Relaxed structures from a DFT study of C on P's site in Ga3AlP4 (P-43m)

They can include metastable forms and reference structures, such as a clean host or a free molecule. Learned potentials proposed many of the starting structures, and made any amorphous part.

A periodic cell (Al6CGa18P23, charge -1), relaxed in r2SCAN with forces of up to 0.11 eV/Å left:
48
Lattice="-5.4595 -5.4595 5.4595 -5.4595 5.4595 5.4595 -5.4595 0 -10.9189" pbc="T T T"
P -6.756 -1.316 -9.56
Ga -8.154 -0.038 -8.138
P -6.76 1.378 -6.854
P -9.523 -1.416 -6.768
Al -10.904 -0.016 -5.455
Al -5.481 -0.039 -5.456
Ga -8.153 2.736 -5.482
Al -10.712 -5.273 -5.254
Ga -8.378 -2.932 -5.268
C -9.559 -4.116 -4.103
P -12.218 -1.417 -4.074
P -6.873 -1.424 -4.117
P -9.542 1.371 -4.09
P -4.099 1.358 -4.086
Ga -10.719 -2.933 -2.919
Ga -5.468 -2.731 -2.736
Ga -13.605 -0.04 -2.719
Ga -8.177 -0.019 -2.728
Ga -2.699 0.017 -2.697
Ga -10.936 2.73 -2.694
P -9.563 -1.424 -1.421
P -4.084 -1.366 -1.36
P -6.813 1.369 -1.361
P -9.535 4.148 -1.414
P -15.017 -1.311 -1.304
P -12.323 1.375 -1.322
Ga -8.183 -2.738 -0.018
Al -10.923 -0.038 -0.046
Al -5.441 0.013 0.019
Ga -8.187 2.768 -0.031
P -9.554 1.365 1.327
P -6.809 -1.378 1.367
P -12.32 -1.316 1.374
P -4.07 1.365 1.407
P -6.809 4.111 1.365
Ga -13.827 0.183 2.533
Ga -10.935 -2.701 2.719
Ga -8.181 0.014 2.713
Ga -5.44 -2.738 2.756
Ga -5.438 2.767 2.761
P -12.324 1.341 4.04
P -9.538 -1.364 4.094
P -6.808 1.369 4.098
P -6.759 -4.119 4.157
Al -10.92 0.021 5.433
Ga -8.157 -2.732 5.468
Ga -8.146 2.76 5.476
P -9.522 1.361 6.823

A periodic cell (Al6CGa18P23, charge +1), relaxed in r2SCAN with forces of up to 0.17 eV/Å left:
48
Lattice="-5.4595 -5.4595 5.4595 -5.4595 5.4595 5.4595 -5.4595 0 -10.9189" pbc="T T T"
Al -5.398 0.022 -10.573
P -6.97 1.423 -6.753
Ga -7.901 -2.49 -5.724
Al -5.473 0.146 -5.516
Al -10.945 -0.019 -5.391
Ga -8.256 2.798 -5.428
P -6.743 -1.322 -4.122
P -9.575 1.388 -4.078
P -12.201 -1.481 -4.026
C -9.963 -4.792 -3.416
Ga -8.212 -0.013 -2.763
Ga -10.98 2.813 -2.839
Ga -10.839 -3.064 -2.733
Ga -13.623 -0.071 -2.723
Ga -2.682 0.036 -2.652
P -9.908 4.766 -2.029
P -9.52 -1.47 -1.458
P -4.079 -1.358 -1.381
P -12.215 1.344 -1.404
P -6.784 1.341 -1.419
P -15.053 -1.257 -1.253
Al -10.84 -0.072 -0.092
Ga -8.141 -2.723 -0.024
Al -5.426 -0.011 0.022
Ga -7.899 2.504 0.228
P -1.535 -1.403 1.32
P -12.229 -1.341 1.313
P -9.547 1.328 1.337
P -9.495 -4.082 1.367
P -6.78 -1.396 1.373
P -4.118 1.404 1.396
P -6.791 4.14 1.398
Ga -13.467 0.263 2.457
Ga -10.877 -2.702 2.699
Ga -8.138 -0.036 2.741
Ga -2.768 0.014 2.748
Ga -10.865 2.753 2.711
Ga -5.453 -2.81 2.754
Ga -5.429 2.772 2.821
P -9.523 -1.383 4.098
P -4.146 -1.382 4.118
P -12.222 1.402 4.056
P -6.819 1.353 4.116
P -6.738 -4.124 4.227
Al -10.898 -0.013 5.417
Ga -8.257 2.679 5.43
Ga -8.156 -2.733 5.486
P -9.547 1.304 6.828

A periodic cell (Al6CGa18P23, atomic moments summing to 0.5 μB), relaxed in r2SCAN with forces of up to 0.35 eV/Å left:
48
Lattice="-5.4595 -5.4595 5.4595 -5.4595 5.4595 5.4595 -5.4595 0 -10.9189" pbc="T T T"
Al -5.373 0.017 -10.563
P -6.939 1.399 -6.747
Ga -7.903 -2.498 -5.706
Al -5.438 0.104 -5.502
Al -10.948 -0.021 -5.385
Ga -8.247 2.786 -5.439
P -6.729 -1.342 -4.106
P -9.561 1.373 -4.077
P -12.198 -1.489 -4.019
C -9.92 -4.786 -3.425
Ga -10.954 2.791 -2.815
Ga -10.805 -3.073 -2.728
Ga -13.621 -0.08 -2.711
Ga -8.168 0.002 -2.746
Ga -2.648 0.018 -2.666
P -9.815 4.684 -1.955
P -9.508 -1.46 -1.455
P -4.088 -1.338 -1.37
P -12.212 1.332 -1.387
P -6.827 1.384 -1.378
P -15.066 -1.279 -1.264
Al -10.818 -0.065 -0.056
Ga -8.267 2.848 -0.109
Ga -8.141 -2.725 -0.018
Al -5.465 0.02 0.021
P -12.221 -1.358 1.313
P -1.511 -1.415 1.339
P -9.511 1.345 1.319
P -9.486 -4.09 1.378
P -6.783 -1.397 1.386
P -4.116 1.397 1.401
P -6.833 4.102 1.363
Ga -13.444 0.262 2.459
Ga -10.893 -2.737 2.722
Ga -8.161 -0.016 2.724
Ga -2.755 0.01 2.749
Ga -10.829 2.717 2.71
Ga -5.451 -2.811 2.759
Ga -5.474 2.766 2.786
P -9.527 -1.383 4.099
P -4.139 -1.382 4.125
P -6.827 1.344 4.124
P -12.207 1.396 4.073
P -6.727 -4.13 4.237
Ga -8.26 2.688 5.435
Ga -8.161 -2.736 5.485
Al -10.909 -0.034 5.452
P -9.539 1.301 6.839

A periodic cell (Al12CGa36P47, charge -1), relaxed in r2SCAN:
96
Lattice="5.4595 10.9189 5.4595 5.4595 5.4595 -10.9189 -5.4595 10.9189 -5.4595" pbc="T T T"
Al 0.192 16.554 -16.183
C 1.346 17.717 -15.03
Ga 2.535 16.557 -13.841
Ga -0.006 13.655 -13.644
Ga 2.731 21.815 -13.645
P 4.093 12.276 -12.283
P 1.369 15.051 -12.334
P 4.096 23.192 -12.28
Ga 2.751 8.178 -10.924
Al 5.45 10.887 -10.926
Ga 2.714 13.668 -10.947
Al -0.012 16.352 -10.936
Al 5.431 16.377 -10.945
Ga 2.731 19.1 -10.942
Al 5.463 21.831 -10.913
P 1.364 12.276 -9.551
P 4.087 15.011 -9.557
P 1.355 17.73 -9.573
P 6.821 17.728 -9.556
P 4.093 20.461 -9.56
P 6.82 23.202 -9.556
P 4.141 9.495 -9.546
P -1.369 15 -9.543
Ga 5.65 7.984 -8.382
Ga 2.754 5.446 -8.19
Ga -2.732 10.904 -8.159
Ga 2.764 10.883 -8.201
Ga 5.463 13.641 -8.197
Ga 2.716 16.373 -8.192
Ga 8.216 16.378 -8.161
Ga 0 19.09 -8.194
Ga 5.456 19.098 -8.188
Ga 2.73 21.83 -8.195
Ga 8.184 21.834 -8.192
Ga -0.029 13.622 -8.149
P 4.147 6.819 -6.872
P 6.811 9.494 -6.881
P 1.373 9.541 -6.826
P -1.414 12.28 -6.768
P 4.101 12.275 -6.826
P 1.356 15.008 -6.814
P 6.827 15.008 -6.823
P 4.089 17.73 -6.819
P 9.605 17.712 -6.771
P 1.358 20.467 -6.828
P 6.826 20.461 -6.824
P 4.098 23.189 -6.823
Ga -2.726 8.194 -5.463
Ga 2.767 8.162 -5.487
Al -0.018 10.894 -5.468
Al 5.477 10.881 -5.497
Ga 2.723 13.63 -5.457
Ga 8.228 13.673 -5.455
Al 5.465 16.371 -5.456
Ga 2.715 19.091 -5.455
Al 5.458 21.82 -5.454
Ga 2.728 24.555 -5.456
Al -0.04 16.34 -5.439
Ga -2.928 13.445 -5.267
P 1.365 6.817 -4.095
P 4.103 9.548 -4.102
P -1.417 9.593 -4.088
P 1.347 12.271 -4.101
P 6.836 12.277 -4.123
P -1.424 14.954 -4.106
P 4.09 15.008 -4.1
P 9.608 15.055 -4.109
P 1.335 17.735 -4.081
P 6.829 17.735 -4.096
P 4.08 20.462 -4.09
Ga -0.009 2.717 -2.707
Ga 2.714 5.424 -2.694
Ga -0.031 8.209 -2.743
Ga 2.727 10.914 -2.74
Ga -0.025 13.641 -2.727
Ga 5.46 13.631 -2.743
Ga 2.722 16.369 -2.727
Ga 0.002 19.131 -2.688
Ga 5.461 19.095 -2.73
P 4.091 6.815 -1.357
P 1.359 9.553 -1.372
P -1.414 12.258 -1.413
P 4.1 12.27 -1.367
P 1.356 15.002 -1.365
P 6.826 15.002 -1.377
P 4.095 17.729 -1.361
P 1.369 4.035 -1.318
P 1.348 20.512 -1.307
Ga 2.72 8.182 0.004
Al 5.462 10.91 0.009
Ga 2.728 13.638 -0.002
Al 5.462 16.36 0.001
P 1.357 6.806 1.358
P 4.094 9.547 1.369
P 6.824 12.275 1.373
P 4.092 15.001 1.368

A periodic cell (Al6CGa18P23, charge -1), relaxed in HSE06:
48
Lattice="-5.4595 -5.4595 5.4595 -5.4595 5.4595 5.4595 -5.4595 0 -10.9189" pbc="T T T"
P -6.761 -1.313 -9.558
Ga -8.164 -0.041 -8.137
P -6.763 1.369 -6.858
P -9.535 -1.421 -6.763
Al -10.906 -0.013 -5.454
Al -5.48 -0.033 -5.457
Ga -8.151 2.732 -5.484
Al -10.711 -5.274 -5.259
Ga -8.37 -2.934 -5.265
C -9.556 -4.118 -4.106
P -12.217 -1.418 -4.082
P -6.862 -1.419 -4.108
P -9.544 1.37 -4.092
P -4.1 1.357 -4.081
Ga -10.716 -2.936 -2.921
Ga -5.463 -2.732 -2.732
Ga -13.601 -0.037 -2.725
Ga -8.18 -0.02 -2.73
Ga -2.696 0.019 -2.695
Ga -10.935 2.735 -2.699
P -9.561 -1.422 -1.416
P -4.084 -1.36 -1.357
P -6.813 1.366 -1.364
P -9.54 4.146 -1.406
P -15.007 -1.311 -1.309
P -12.315 1.369 -1.323
Ga -8.186 -2.74 -0.017
Al -10.919 -0.036 -0.042
Al -5.443 0.013 0.019
Ga -8.184 2.765 -0.029
P -9.55 1.364 1.33
P -6.813 -1.375 1.363
P -12.318 -1.316 1.367
P -4.073 1.365 1.404
P -6.808 4.11 1.368
Ga -13.832 0.18 2.534
Ga -10.937 -2.699 2.72
Ga -5.442 -2.736 2.747
Ga -8.179 0.011 2.718
Ga -5.436 2.765 2.764
P -12.323 1.345 4.041
P -9.544 -1.36 4.097
P -6.809 1.37 4.1
P -6.756 -4.111 4.155
Al -10.926 0.02 5.433
Ga -8.16 -2.731 5.465
Ga -8.148 2.76 5.476
P -9.526 1.358 6.818

A periodic cell (Al6CGa18P23, net moment 1 μB), relaxed in HSE06:
48
Lattice="-5.4595 -5.4595 5.4595 -5.4595 5.4595 5.4595 -5.4595 0 -10.9189" pbc="T T T"
P -6.762 -1.313 -9.567
Ga -8.161 -0.054 -8.144
P -6.766 1.379 -6.864
P -9.529 -1.419 -6.767
Al -10.907 -0.016 -5.458
Al -5.484 -0.044 -5.459
Ga -8.155 2.726 -5.485
Al -10.714 -5.28 -5.261
Ga -8.377 -2.947 -5.268
C -9.561 -4.119 -4.109
P -12.217 -1.415 -4.077
P -6.879 -1.42 -4.117
P -9.546 1.376 -4.094
P -4.106 1.357 -4.086
Ga -10.719 -2.947 -2.926
Ga -13.608 -0.053 -2.723
Ga -8.188 -0.024 -2.735
Ga -2.702 0.006 -2.695
Ga -10.937 2.726 -2.705
P -9.568 -1.423 -1.425
P -4.092 -1.367 -1.364
P -6.82 1.368 -1.366
P -9.54 4.149 -1.417
P -15.018 -1.311 -1.306
P -12.326 1.379 -1.325
Ga -8.191 -2.754 -0.022
Al -10.926 -0.048 -0.046
Al -5.449 0.003 0.013
Ga -8.191 2.759 -0.032
P -9.558 1.365 1.324
P -6.817 -1.38 1.364
P -12.328 -1.315 1.373
P -4.074 1.365 1.405
P -6.814 4.11 1.365
Ga -13.843 0.169 2.527
Ga -5.446 -2.752 2.75
Ga -10.941 -2.709 2.717
Ga -8.181 0.003 2.716
Ga -10.933 2.714 2.722
Ga -5.439 2.757 2.76
P -12.331 1.337 4.036
P -9.543 -1.365 4.094
P -6.814 1.371 4.095
P -6.763 -4.123 4.153
Al -10.928 0.012 5.429
Ga -8.159 -2.744 5.465
Ga -8.153 2.751 5.472
P -9.523 1.359 6.822

A periodic cell (Al6CGa18P23, charge +1), relaxed in HSE06:
48
Lattice="-5.4595 -5.4595 5.4595 -5.4595 5.4595 5.4595 -5.4595 0 -10.9189" pbc="T T T"
Al -5.394 0.025 -10.569
P -6.972 1.425 -6.757
Ga -7.898 -2.484 -5.727
Al -5.48 0.147 -5.519
Al -10.944 -0.021 -5.382
Ga -8.263 2.811 -5.442
P -6.746 -1.316 -4.114
P -9.575 1.399 -4.084
P -12.194 -1.483 -4.014
C -9.954 -4.79 -3.417
Ga -8.224 -0.007 -2.761
Ga -10.987 2.811 -2.841
Ga -10.834 -3.068 -2.734
Ga -13.622 -0.069 -2.725
Ga -2.684 0.031 -2.652
P -9.919 4.765 -2.031
P -9.523 -1.475 -1.461
P -4.081 -1.355 -1.37
P -12.212 1.339 -1.399
P -6.772 1.34 -1.434
P -15.069 -1.243 -1.266
Al -10.835 -0.078 -0.091
Ga -8.15 -2.718 -0.012
Al -5.426 -0.006 0.026
Ga -7.888 2.49 0.227
P -1.534 -1.405 1.307
P -12.232 -1.344 1.309
P -9.552 1.332 1.333
P -9.501 -4.092 1.368
P -6.776 -1.394 1.377
P -4.107 1.4 1.396
P -6.79 4.142 1.394
Ga -13.47 0.254 2.467
Ga -10.866 -2.689 2.697
Ga -8.14 -0.032 2.737
Ga -2.764 0.006 2.747
Ga -10.863 2.757 2.715
Ga -5.459 -2.815 2.76
Ga -5.428 2.767 2.816
P -9.513 -1.378 4.105
P -4.151 -1.381 4.12
P -6.808 1.343 4.114
P -12.229 1.411 4.063
P -6.738 -4.137 4.231
Al -10.899 -0.01 5.413
Ga -8.257 2.665 5.426
Ga -8.147 -2.73 5.49
P -9.555 1.3 6.831

A periodic cell (Al6CGa18P23, net moment 1 μB), relaxed in HSE06 with forces of up to 0.15 eV/Å left:
48
Lattice="-5.4595 -5.4595 5.4595 -5.4595 5.4595 5.4595 -5.4595 0 -10.9189" pbc="T T T"
Al -5.364 0.027 -10.566
Ga -8.206 0.005 -8.165
P -6.929 1.399 -6.742
Ga -7.9 -2.499 -5.711
Al -5.433 0.093 -5.506
Al -10.949 -0.022 -5.379
Ga -8.248 2.789 -5.442
P -6.741 -1.336 -4.101
P -9.564 1.378 -4.077
P -12.196 -1.485 -4.005
C -9.907 -4.766 -3.438
Ga -10.954 2.796 -2.81
Ga -10.8 -3.07 -2.727
Ga -13.632 -0.073 -2.717
Ga -8.178 0.008 -2.734
Ga -2.654 0.004 -2.672
P -9.818 4.694 -1.97
P -9.516 -1.456 -1.446
P -4.09 -1.348 -1.367
P -12.21 1.322 -1.388
P -6.836 1.395 -1.37
P -15.072 -1.275 -1.266
Ga -8.284 2.843 -0.109
Ga -8.145 -2.723 -0.01
Al -10.815 -0.06 -0.044
Al -5.462 0.026 0.009
P -12.219 -1.364 1.315
P -1.499 -1.408 1.329
P -9.493 1.342 1.323
P -9.493 -4.095 1.379
P -6.771 -1.393 1.381
P -4.107 1.385 1.4
P -6.846 4.082 1.353
Ga -13.445 0.264 2.456
Ga -10.888 -2.734 2.73
Ga -8.156 -0.023 2.727
Ga -10.828 2.716 2.701
Ga -5.463 -2.819 2.766
Ga -5.464 2.771 2.775
P -9.523 -1.382 4.109
P -4.145 -1.384 4.125
P -6.811 1.343 4.114
P -12.208 1.405 4.076
P -6.742 -4.145 4.241
Ga -8.249 2.682 5.431
Ga -8.156 -2.732 5.493
Al -10.921 -0.041 5.452
P -9.553 1.305 6.828

A periodic cell (Al6CGa18P23, charge -1), relaxed in DD-RSH-CAM:
48
Lattice="-5.4595 -5.4595 5.4595 -5.4595 5.4595 5.4595 -5.4595 0 -10.9189" pbc="T T T"
P -6.756 -1.309 -9.562
Ga -8.161 -0.04 -8.137
P -6.76 1.37 -6.855
P -9.534 -1.418 -6.76
Al -10.905 -0.014 -5.454
Al -5.48 -0.034 -5.458
Ga -8.151 2.734 -5.484
Al -10.711 -5.273 -5.258
Ga -8.372 -2.936 -5.266
C -9.561 -4.122 -4.111
P -12.214 -1.415 -4.082
P -6.861 -1.418 -4.114
P -9.546 1.369 -4.094
P -4.103 1.354 -4.085
Ga -10.716 -2.937 -2.923
Ga -5.465 -2.732 -2.732
Ga -13.601 -0.037 -2.723
Ga -8.18 -0.021 -2.73
Ga -2.696 0.019 -2.694
Ga -10.934 2.736 -2.699
P -9.567 -1.42 -1.415
P -4.087 -1.358 -1.355
P -6.81 1.362 -1.361
P -9.539 4.149 -1.405
P -15.012 -1.306 -1.304
P -12.314 1.369 -1.319
Ga -8.186 -2.74 -0.019
Al -10.921 -0.037 -0.042
Al -5.442 0.013 0.02
Ga -8.184 2.765 -0.029
P -9.554 1.361 1.326
P -6.81 -1.373 1.36
P -12.316 -1.313 1.368
P -4.075 1.362 1.403
P -6.805 4.113 1.365
Ga -13.833 0.18 2.532
Ga -10.936 -2.699 2.72
Ga -5.441 -2.736 2.748
Ga -8.18 0.011 2.717
Ga -5.436 2.766 2.765
P -12.322 1.339 4.043
P -9.546 -1.358 4.099
P -6.806 1.367 4.103
P -6.752 -4.115 4.159
Al -10.926 0.021 5.433
Ga -8.159 -2.731 5.466
Ga -8.147 2.761 5.476
P -9.528 1.355 6.816

A periodic cell (Al6CGa18P23, net moment 1 μB), relaxed in DD-RSH-CAM with forces of up to 0.13 eV/Å left:
48
Lattice="-5.4595 -5.4595 5.4595 -5.4595 5.4595 5.4595 -5.4595 0 -10.9189" pbc="T T T"
P -6.756 -1.308 -9.573
Ga -8.161 -0.055 -8.144
P -6.76 1.373 -6.859
P -9.536 -1.413 -6.76
Al -10.907 -0.015 -5.457
Al -5.484 -0.043 -5.458
Ga -8.155 2.725 -5.486
Al -10.715 -5.279 -5.261
Ga -8.377 -2.948 -5.269
C -9.566 -4.124 -4.114
P -12.211 -1.41 -4.083
P -6.873 -1.415 -4.123
P -9.551 1.37 -4.099
P -4.111 1.351 -4.091
Ga -10.719 -2.947 -2.926
Ga -13.608 -0.054 -2.723
Ga -8.188 -0.025 -2.735
Ga -2.702 0.006 -2.696
Ga -10.937 2.727 -2.705
P -9.575 -1.418 -1.418
P -4.098 -1.361 -1.357
P -6.814 1.362 -1.361
P -9.546 4.155 -1.41
P -15.024 -1.305 -1.299
P -12.32 1.373 -1.32
Ga -8.191 -2.754 -0.022
Al -10.927 -0.047 -0.045
Al -5.45 0.004 0.014
Ga -8.191 2.758 -0.032
P -9.563 1.359 1.319
P -6.811 -1.375 1.358
P -12.322 -1.31 1.366
P -4.079 1.359 1.4
P -6.808 4.115 1.359
Ga -13.843 0.168 2.527
Ga -5.446 -2.752 2.75
Ga -10.941 -2.709 2.717
Ga -8.181 0.002 2.716
Ga -10.933 2.714 2.721
Ga -5.439 2.758 2.76
P -12.325 1.332 4.041
P -9.549 -1.359 4.1
P -6.808 1.365 4.1
P -6.758 -4.128 4.158
Al -10.929 0.013 5.429
Ga -8.159 -2.744 5.464
Ga -8.153 2.751 5.472
P -9.529 1.354 6.817

A periodic cell (Al6CGa18P23, charge +1), relaxed in DD-RSH-CAM:
48
Lattice="-5.4595 -5.4595 5.4595 -5.4595 5.4595 5.4595 -5.4595 0 -10.9189" pbc="T T T"
Al -5.393 0.022 -10.564
P -6.97 1.427 -6.756
Ga -7.909 -2.498 -5.71
Al -5.478 0.147 -5.522
Al -10.944 -0.02 -5.38
Ga -8.267 2.814 -5.443
P -6.74 -1.313 -4.116
P -9.579 1.398 -4.084
P -12.187 -1.481 -4.014
C -9.952 -4.793 -3.422
Ga -8.224 -0.008 -2.764
Ga -10.985 2.809 -2.829
Ga -10.83 -3.069 -2.737
Ga -13.621 -0.071 -2.726
Ga -2.681 0.034 -2.647
P -9.913 4.77 -2.031
P -9.525 -1.475 -1.464
P -4.083 -1.351 -1.365
P -12.213 1.331 -1.389
P -6.77 1.336 -1.436
P -15.076 -1.236 -1.264
Al -10.832 -0.082 -0.093
Ga -8.152 -2.717 -0.01
Al -5.428 -0.002 0.025
Ga -7.902 2.506 0.205
P -1.531 -1.406 1.309
P -12.225 -1.345 1.304
P -9.557 1.336 1.321
P -9.502 -4.098 1.366
P -6.772 -1.39 1.376
P -4.11 1.398 1.396
P -6.795 4.148 1.387
Ga -13.461 0.26 2.459
Ga -10.863 -2.69 2.697
Ga -8.144 -0.027 2.731
Ga -10.862 2.756 2.716
Ga -5.459 -2.817 2.759
Ga -2.766 0.001 2.753
Ga -5.432 2.773 2.813
P -9.513 -1.375 4.106
P -4.157 -1.386 4.13
P -6.804 1.339 4.113
P -12.226 1.409 4.069
P -6.731 -4.14 4.241
Al -10.899 -0.012 5.411
Ga -8.256 2.662 5.425
Ga -8.146 -2.729 5.492
P -9.557 1.295 6.828

A periodic cell (Al6CGa18P23, net moment 1 μB), relaxed in DD-RSH-CAM with forces of up to 0.24 eV/Å left:
48
Lattice="-5.4595 -5.4595 5.4595 -5.4595 5.4595 5.4595 -5.4595 0 -10.9189" pbc="T T T"
Al -5.361 0.027 -10.563
Ga -8.207 0 -8.158
P -6.923 1.4 -6.741
Ga -7.916 -2.517 -5.689
Al -5.431 0.089 -5.508
Al -10.949 -0.021 -5.376
Ga -8.251 2.791 -5.444
P -6.737 -1.333 -4.102
P -9.567 1.378 -4.076
P -12.191 -1.483 -4.005
C -9.902 -4.766 -3.446
Ga -10.953 2.793 -2.796
Ga -10.795 -3.069 -2.733
Ga -13.633 -0.076 -2.717
Ga -8.177 0.009 -2.735
Ga -2.652 0.005 -2.671
P -9.811 4.7 -1.971
P -9.518 -1.454 -1.447
P -4.093 -1.342 -1.363
P -12.214 1.315 -1.378
P -6.841 1.398 -1.363
P -15.081 -1.27 -1.265
Ga -8.302 2.861 -0.131
Ga -8.146 -2.722 -0.009
Al -10.812 -0.062 -0.045
Al -5.464 0.03 0.009
P -12.211 -1.367 1.31
P -1.494 -1.408 1.331
P -9.491 1.349 1.308
P -6.854 4.082 1.341
P -9.495 -4.101 1.376
P -6.767 -1.389 1.379
P -4.108 1.382 1.399
Ga -13.434 0.27 2.447
Ga -10.887 -2.737 2.732
Ga -8.157 -0.019 2.722
Ga -10.825 2.717 2.7
Ga -5.463 -2.822 2.766
Ga -5.469 2.773 2.77
P -9.524 -1.378 4.109
P -4.151 -1.388 4.135
P -6.807 1.34 4.115
P -12.204 1.404 4.082
P -6.736 -4.15 4.249
Ga -8.248 2.682 5.431
Ga -8.155 -2.731 5.493
Al -10.922 -0.043 5.452
P -9.555 1.3 6.825
